DFT results

At the DD-RSH-CAM level, substitutional beryllium on the zinc site in ordered inverse spinel Zn₂SnO₄ (P4₁22, No. 91) (on the 4a site with 6 O neighbours at a mean 2.13 Å) shows a shortest Be–O bond length, q = +2 of 1.61 Å, an off-centre displacement of the Be atom at charge +2 of 0.63 Å, a shortest Be–O bond length, q = +1 of 1.56 Å, an off-centre displacement of the Be atom at charge +1 of 0.86 Å, a shortest Be–O bond length, q = 0 of 1.56 Å and an off-centre displacement of the Be atom at charge 0 of 0.78 Å.